{"compound": "rhombohedral Ba2BiTaO6", "system": "yttrium-on-tantalum substitution, sublattice concentration 1/4", "method": "PBEsol", "remark": "doubtful", "substitution energy [eV]": 2.48}